{"compound": "clean (110) surface of tungsten", "system": "reaction Mo(MeCp)(CO)2(NO) → O* + C8H7MoNO2* (Mo(MeCp)(CO)2(NO) = dicarbonyl(methylcyclopentadienyl)(nitrosyl)molybdenum), slab cell with a surface area of 1.13 nm²", "method": "optB88-vdW//r2SCAN+rVV10", "remark": "not checked against measurements", "reaction energy from the separated reactants to the adsorbed products [eV]": -9.91}
{"compound": "reaction Al(CH3CH(CH2)CH3)* + H* → Al* + CH3CH(CH3)CH3* on Al-terminated Al3Ta(110)", "method": "rev-vdW-DF2", "remark": "this method puts whole depositions too far uphill", "ΔE_rxn (species adsorbed separately) [eV]": -0.65}
{"compound": "a-HfO₂ with an OH site density of 6.7 sites/nm²", "system": "reaction MoO2Cl2 → MoO2Cl* + Cl* at a full inhibitor layer of butylphosphonic acid (bound by BuPO3H2 + OH* → PC4H10O3* + H2O; 3.3 per nm²), slab cell with a surface area of 1.19 nm²", "method": "optB88-vdW//r2SCAN+rVV10", "remark": "not checked against measurements; one patch of a glass that a learned potential made", "reaction energy from the separated reactants to the adsorbed products [eV]": -0.77}
{"compound": "reaction Al(EtCp)(CH3)* → Al(EtCp)* + CH3* on Al/Ni-terminated NiAl(110)", "method": "rev-vdW-DF2", "remark": "this method puts whole depositions too far uphill", "ΔE_rxn (species adsorbed separately) [eV]": -0.09}
{"compound": "conversion of the ring species cyclo[C(CHCH)CHCHCHCH]* to cyclo[C(CHCH)CCHCHCH]* with release of H* onto Rh(211)", "method": "r2SCAN+rVV10//rev-vdW-DF2", "remark": "not checked against measurements; the slab's lower magnetic state isn't used", "ΔE_rxn (species adsorbed separately) [eV]": -0.25}
{"compound": "loss of one H atom from adsorbed SiH(CH₃)₃ to the Cu(111) surface, leaving Si(CH₃)₃* and H*", "method": "optB88-vdW//rev-vdW-DF2", "remark": "not checked against measurements", "ΔE_rxn (species adsorbed separately) [eV]": -0.05}
{"compound": "Ru(C₆H₆)(chd)* dissociation to Ru(C₆H₆)* + chd* on the (101̄5) surface of ruthenium", "system": "chd: 1,3-cyclohexadiene", "method": "rev-vdW-DF2", "remark": "this method puts whole depositions too far uphill", "ΔE_rxn (species adsorbed separately) [eV]": -2.12}
{"compound": "otherwise H-covered Si(001)-(2×1) with SB steps (rebonded)", "system": "reaction SiHCl(g) → SiHCl* (addition to dangling bonds; the Si atom bridges the two sites) at two neighbouring rebonded atoms at a step's foot (bare Si and bare Si), lateral cell area of 4.73 nm²", "method": "HSE06-D3(BJ)//r2SCAN+rVV10", "remark": "not checked against measurements", "reaction energy relative to the separated reactants [eV]": -3.83}
{"compound": "amorphous Si3N4 with 4.3 F and 4.3 NH per nm²", "system": "etch step (*N)SiF3 + F2(g) → *NF + SiF4(g) (F2 breaking the last Si-N back bond; once the site has reacted with 2 HF), at the Si that starts bonded to F at 1.57, F at 1.58, F at 1.58 and N at 1.67 Å, whose 1.67 Å bond breaks, 1.16 nm² cell", "method": "rev-vdW-DF2//r2SCAN+rVV10", "remark": "not checked against measurements; its edge-sharing tetrahedra may be unusually reactive; one patch of a glass that a learned potential made; one site of one small amorphous model; the surface is metastable, as it has a lower form", "net energy change from isolated reactants to isolated products [eV]": -2.85}
{"compound": "conversion of surface-bound cyclo[C(CH₂CH₃)(O)CHCHCHCHCH] to cyclo[C(CH₂CH₃)(O)CCHCHCHCH] by O adatoms, with OH* as co-product, on Mo(321)", "method": "optB88-vdW//rev-vdW-DF2", "remark": "not checked against measurements", "ΔE_rxn (species adsorbed separately) [eV]": 0.52}
{"compound": "organosilicate glass (SiCOH) with two methyl groups to three Si (modelled as Si27C18O45H54)", "system": "reaction Si-O + H2 → Si-H + H-O of one molecule with one Si-O bond, at one 1.63 Å bond picked for a low product, with the attacked Si bonded to 3 O and 1 C, and the leaving O to 2 Si at an angle of 140° to the bond", "method": "r2SCAN on r2SCAN+rVV10 geometries", "remark": "the same calculation in r2SCAN+rVV10 missed its lab check on reaction energies; the glass is a bond-switching model", "reaction energy ΔE referenced to the isolated molecule and the bare glass, negative if favorable [eV]": 0.93}
{"compound": "ZnF₂(110) facet", "system": "ligand transfer F* + HBr → Br* + HF, which hands Br to a top Zn atom (originally bonded to 5 F), A = 1.65 nm² per surface cell", "method": "rev-vdW-DF2//r2SCAN+rVV10", "remark": "not checked against measurements", "energy of reaction between the separated reactants and the separated products [eV]": -0.25, "energy of the adsorbed product state with respect to the separated reactants [eV]": -0.87, "energy of the desorbed gaseous product relative to its adsorbed state [eV]": 0.62, "net reaction energy including product desorption, relative to the separated reactants, for the lowest-energy surface form found [eV]": -0.44}